First-principles data

At the LDA level, C4H7N3Se2 (P21/c) (remark: doubtful: the cells may differ in a second way, such as a distortion that only some of them made, so their differences needn't come from the stated change) shows a calculated band gap Eg of 0.96 eV. According to LDA, NiAuAl4 (P3m1) (fixed NiCuAl4 cell) has a calculated band gap Eg of 0.00 eV. At the HSE06+D3(BJ) level, HfZr2S2Te4 (Cm) (+1.2% biaxial strain in the (001) plane) shows a calculated band gap Eg of 0.30 eV. According to PBEsol+DMFT, MgMn3Hg2Te6 (C2) (fixed MgCd3Hg2Te6 cell) has a calculated band gap Eg of 1.07 eV. At the HSE06 level, Hf3Nb3Pt2 (Pmm2) (ε_[010] = -3%, uniaxial) shows a calculated band gap Eg of 0.00 eV. At the HSE06 level, RbZn4P3 (R-3m) shows a calculated band gap Eg of 1.18 eV. According to HSE06+D3(BJ), H4CuO2Cl2 (Pmna) (at a pressure of 2.5 GPa) has a calculated band gap Eg of 3.28 eV. According to AM05+U, Cu2B2S3Se (Pc) (ε_[100] = +3%, uniaxial) has a calculated band gap Eg of 1.82 eV.